First-principles data

Task: estimate the DD-r²SCAN result for B on Si's site next to interstitial H in α-quartz SiO2 (P3221) (in its lowest form at each charge) (remark: not checked against measurements).
Answer: transition level ε(+/0) measured from the VBM 1.75 eV, rate of change with pressure of ET − EV for the (+1/0) level 55 meV/GPa and shift per unit pressure of the (+1/0) trap depth measured from the conduction band edge, EC − ET 74 meV/GPa

Q: What does RPBE//rev-vdW-DF2 give for the reaction Hf(Cp)* + H* → Hf* + CpH* on Si-terminated HfSi(210) (axes b < c < a) (remark: this method puts whole depositions too far uphill)?
A: The energy of reaction with all species adsorbed separately is 2.45 eV.

Task: estimate the PBEsol ΔSCF on r²SCAN+rVV10 geometries result for a C atom (bonded to F and 2 C, and to Ga of the surface) of intact adsorbed hexafluorobutadiene on bare a-InGaZnO4 (coverage 0.86 × 10¹⁴ cm⁻²) (remark: not checked against measurements; one small patch, and a learned potential made the glass; a bond of the surface opens).
Answer: core-level C 1s binding-energy shift (relative to C bonded to 2 C and F in gaseous C4F6) -1.97 eV

Task: estimate the r²SCAN result for Na on Al's site in α-Al2O3 (R-3c) (in its lowest form at each charge) (remark: not checked against measurements).
Answer: relaxation volume in charge state -2 with the Fermi level at the valence band maximum 9.6 Å³, relaxation volume (charge state -2, electron reservoir at the CBM) -6.3 Å³, linear strain dependence of the formation energy under in-plane biaxial tension on (001), defect charge -2, Fermi level pinned at the valence band edge -432 meV/% and formation energy change per unit tensile strain under [100] uniaxial stress, q = -2, EF at the valence band maximum -152 meV/%

Task: estimate the PBEsol (partly with r²SCAN force constants) + T-matrix and Boltzmann transport result for nickel on the silicon site (Ni_{Si}) in β-CSi (q = +2, defect density 1×10²⁰ cm⁻³, without phonon-carrier scattering) (remark: the same calculation in r2SCAN missed its lab check on dopants that give free carriers; the defect's scattering is probably a little low; may not be converged in the phonon mesh; from a small supercell, whose images affect the defect strongly).
Answer: lattice thermal conductivity κL at 300 K for a boundary mean free path of 20 nm 28.5 W/mK, lattice thermal conductivity κL at 300 K for a boundary mean free path of 100 nm 61.2 W/mK and lattice thermal conductivity κL at 300 K for a boundary mean free path of 1000 nm 110 W/mK

Task: estimate the HSE06 on r²SCAN+rVV10 geometries result for polar orthorhombic (Pca21) Hf0.5Zr0.5O2 with Ga on 6.25% of the cation sites and Ta on 6.25% of the cation sites (stress-free, one quasi-random Hf14Zr14Ga2Ta2O64 cell, uniform polarization reversal with the polar and spacer layers swapping roles) (remark: not checked against measurements; may be too low, as this method's own top may lie elsewhere; another path to the same state is lower).
Answer: switching barrier Eb 24.0 meV per formula unit

Q: What does PBEsol give for Li on Co's site in fluorite-type CoSi2 (Fm-3m) (remark: not checked against measurements)?
A: The defect relaxation volume is 3.4 Å³, the rate of change of formation energy with (001) in-plane biaxial tensile strain is -32 meV/% and the dE_f/dε (uniaxial stress ∥ [100], tensile ε > 0) is -10 meV/%.

Task: estimate the PBEsol (partly with r²SCAN force constants) + T-matrix and Boltzmann transport result for Er on In's site in bixbyite In2O3 (C2-symmetric In site, neutral) (remark: the same calculation in r2SCAN missed its lab check).
Answer: n_defect for a 10% reduction in κL at 300 K 2.7e+20 per cm³

Task: estimate the ωB97M-V/SMD//B3LYP-D4 result for the first transition state in the aqueous cleavage of the Si-O bond of Si(OSiH3)2F-OSiH3 (a cluster model of SiO2) by HF2⁻ with NH4⁺ (3 further explicit waters, etchant at 1 mol/L, its parts already together, associative path; at this point: Si-F forms).
Answer: Wiberg bond index of the Si–O bond to the leaving group 0.71, IAO atomic charge at the Si centre 1.96 e, charge of the departing O atom in the intrinsic atomic orbital basis -1.00 e and Wiberg bond order (WBO) of the forming silicon–fluorine bond 0.14

Q: What does transition-state theory with Eckart tunneling on PBE0-D3(BJ)//ωB97X-D3(BJ) give for the gas-phase silylation SiHCl3 + Si2Cl6 → SiHCl2SiCl3 + SiCl4 (remark: not checked against measurements)?
A: The decadic logarithm of the reaction rate constant in cm³ per molecule per second at 100 °C in the high-pressure limit is -54.6, the decadic logarithm of the reaction rate constant in cm³ per molecule per second at 200 °C in the high-pressure limit is -46.3, the decadic logarithm of the reaction rate constant in cm³ per molecule per second at 300 °C in the high-pressure limit is -40.8 and the decadic logarithm of the reaction rate constant in cm³ per molecule per second at 400 °C in the high-pressure limit is -37.0.

Task: estimate the r²SCAN+rVV10 result for the reaction Ru(tmm)(CO)3 → Ru(tmm)(CO)2* + CO (Ru(tmm)(CO)3 = tricarbonyl(trimethylenemethane)ruthenium) at a full inhibitor layer of acetic acid (bound by AcOH + OH* → C2H3O2* + H2O; 3.4 per nm²), less one molecule per cell, on amorphous WO3 surface bearing 4.1 OH groups per square nanometer, a model of the native oxide on W metal (lateral cell area: 1.46 nm²) (remark: not checked against measurements; one patch of a glass that a learned potential made).
Answer: reaction energy from the separated reactants to the adsorbed products 0.65 eV

Q: What does ωB97M-V//ωB97X-D3(BJ) give for ion-pair production in the gas phase (e + TaOBr2 → TaOBr⁺ + Br⁻ + e) (remark: not checked against measurements)?
A: The thermochemical threshold at 0 K is 9.16 eV.